With r2SCAN+rVV10, we obtain for a gain peak (mostly the bend of OH bonded to Hf and Si) in the infrared difference spectrum (after less before, reacting groups only, field normal to the surface, 20 cm-1 line width) of the step Ge-O-H* + HfCl4 → Ge-O-HfCl3* + HCl (earlier: GeCl4 binds at O-H and loses Cl as HCl, then H2O replaces the grafted group's Cl with OH, releasing HCl (three times)) on hydroxylated α-cristobalite SiO2(101) (single silanols, 4.9 OH/nm²) (A_cell = 1.6 nm²) (remark: not checked against measurements; the product may have lower forms) an infrared intensity per cell of a single line as high as the gain peak of 110 km/mol.